Q: What does DFT-r2SCAN give for N_O in o-HfO2 in Pca21 (3-coordinate O site, mean O–Hf bond length 2.10 Å, spin-only moments 1 μB (charge +2) and 0 μB (charge +1), charge +2 in a higher-lying local minimum) (remark: this method missed its lab check)?
A: The charge-state transition level (2+/1+) referenced to the VBM is 0.77 eV and the charge-state transition level (2+/1+) under the CBM is 4.17 eV.